Simulation summary

compound  symmetry  case  theory  remark  result
NF3 adsorbed on Ir(111), with a quarter layer of O in fcc hollows (2×2)  -  coverage 0.98 per nm², intact  r²SCAN+rVV10  at best metastable, as a reacted form is lower in r2SCAN+rVV10  adsorbate net charge from Bader analysis -0.05 e; ΔΦ -0.29 eV
gaseous ClF5⁺  -  doublet, cation of: chlorine pentafluoride  ωB97X-D3(BJ)  -  zero-point vibrational energy (ZPVE) 0.419 eV; harmonic wavenumber of the lowest-frequency vibration 226 cm^-1; highest harmonic vibrational frequency 861 cm^-1
dissociation of adsorbed BH3 into adsorbed BH2 and H on Ru(10-15)  -  -  RPBE//rev-vdW-DF2  not checked against measurements  reaction energy with each species adsorbed separately -0.46 eV
amorphous Si3N4 with 4.3 NH2 and 4.3 NH per nm²  -  tricarbonyl(trimethylenemethane)ruthenium adsorbed on a full inhibitor layer of pivalic acid (bound by tBuCOOH + NH2* → C5H9O2* + NH3; 3.4 per nm²), less one molecule per cell,, 1.16 nm² cell  HSE06-D3(BJ)//r²SCAN+rVV10  not checked against measurements; one patch of a glass that a learned potential made; the slab has a lower form  molecular ΔE_ads (negative for binding) -0.72 eV
hydroxyl-terminated m-HfO2 (-111), 2.3 terminal plus 2.3 bridging OH per nm², at a HF coverage of 4.6 per nm²  -  1.31 nm² cell  r²SCAN+rVV10  a rebuilt layer, which a real surface needn't reach  valence band maximum of the slab relative to vacuum -6.51 eV; E_CBM − E_vac of the slab -1.64 eV
a-InGaZnO4 model prepared by cooling at 3 K/ps  -  O atom (bonded to 3 In and 1 Zn; 3.13 Å from the defect) at an O vacancy (charge +2; the missing O was bonded to 1 In, 1 Ga and 2 Zn; nearest metals Ga at 1.9 Å, In at 2.1 Å, Zn at 2.5 Å, Zn at 2.5 Å and In at 3.7 Å)  DFT (r2SCAN)  such values missed their lab check; a learned potential made the glass  oxygen-17 quadrupolar coupling C_Q 1.55 MHz; electric field gradient asymmetry parameter 0.89
beta-Ga2O3  C2/m  N on O's site next to N on O's site, charge 0, on the O site with 3 Ga at 1.84 to 1.94 Å  DFT (r2SCAN)  such values missed their lab check  mean initial-state O 1s binding energy shift of 4 atoms at 2.7 Å from the defect centre, relative to the pristine crystal -0.19 eV; mean initial-state O 1s binding energy shift of 4 atoms at 3.6 Å from the defect centre, relative to the pristine crystal 0.04 eV; ΔE_B(O 1s) w.r.t. perfect bulk (initial-state approx., 1 atom, 3.9 Å from defect center) 0.10 eV; mean initial-state O 1s binding energy shift of 2 atoms at 5.1 Å from the defect centre, relative to the pristine crystal -0.11 eV
tetragonal (P42/nmc) HfO2:Pb with Pb at a cation-site fraction of 6.25% and compensating V_O at an O-site fraction of 3.12%  -  stress-free, one quasi-random Hf30Pb2O62 cell  hybrid DFT (HSE06)  not checked against measurements; the tetragonal cell is distorted, and is tetragonal only on average  calculated band gap E_g (counting any defect levels) 4.8 eV